formula	system	functional	Sr height change z(10.14 fs) − z(0) [Å]	Sr height change z(21.35 fs) − z(0) [Å]	Sr height change z(33.5 fs) − z(0) [Å]	Sr height change z(44.71 fs) − z(0) [Å]	Sr height change z(60.47 fs) − z(0) [Å]	Sr height change z(78.47 fs) − z(0) [Å]
bare tetragonal SrTiO3(001), SrO-ended	recoil ejection of Sr from the surface, kick along the outward normal to the Sr atom, which has 8 Sr-O bonds to the surface and lies 0.19 Å below the highest atom, 1.21 nm² cell at 0 K, one trajectory after a recoil of 11.77 eV	r2SCAN molecular dynamics	0.51	1.05	1.58	2.03	2.56	3.03